When the Fe–Ca complex (FeGa–CaGa) in GaN (charge -1, spin 5/2, about Cs symmetry, nucleus: Ga with 4 N at 1.94 to 1.96 Å, 3.19 Å from the atom with the most spin, mean of 2 alike) is calculated with PBEsol on HSE06 geometries (remark: the isotropic part lacks core polarization), the gallium-69 contact hyperfine constant is 9.55 MHz and the ⁶⁹Ga anisotropic hyperfine parameter b (A∥ = a + 2b) is 1.12 MHz.